Calculated properties

At the PBEsol on r2SCAN+rVV10 geometries level, a proton bonded to O at the 180° domain wall on (100) in polar orthorhombic (Pca2₁) ZrO2 (unflipped tetragonal distortion, zero polar-layer shift across the wall, q = +1, defect at x = 0.25, y = 0.75, z = 0.25 of the nonpolar parent cell, 3-fold O site, areal density 1/(51 Å²) on the wall, wall migration with oxygen remaining in the same tetrahedral hole) (remark: not checked against measurements; depends on the cell's width) shows a barrier for the same area of wall without the defect of 0.198 eV.
According to r2SCAN+rVV10, Al_Hf–V_O pair at the 180° (010) DW in polar o-phase HfO2 (Pca2_1) (same tetragonal distortion in both domains, no polar-layer offset, q = +1, complex at nonpolar parent coordinates (0, 0, 0) and (-0.25, -0.25, 0.25), 3-coordinate O site, 53 Å² of DW per complex, DW motion without O leaving its cation tetrahedron) (remark: not checked against measurements) has a barrier for the same area of wall without the defect of 0.264 eV.